First-principles data

compound; space group; case; functional; remark; highest optical phonon frequency at Γ [cm^-1]
FeRh3Al2; P4/mmm; +3% uniaxial strain along [100]; DFT-r2SCAN; without LO-TO splitting; 368
wurtzite MgTe; P63mc; -; DFT-PBEsol; without LO-TO splitting; 261
ZrTaTi2Ge2; P4mm; -; PET-OMat-S (machine-learned potential); without LO-TO splitting; 336
ZnHg2Se3; P3m1, #156; at p = 4 GPa; DFT-PBEsol; without LO-TO splitting; 234
PdY; Cmcm, #63; -; vdW-DF; without LO-TO splitting; 158
Zn2CdCaS4; Amm2, #38; uniaxially strained by -0.75% along [100]; DFT-PBEsol; without LO-TO splitting; 325
ordered PtS1.75Te0.25; R3m, #160; -; DFT-PBEsol; without LO-TO splitting; 345
L12 SnPd3; -; ε_biax = +3% in the (110) plane; vdW-DF3-opt1; without LO-TO splitting; 214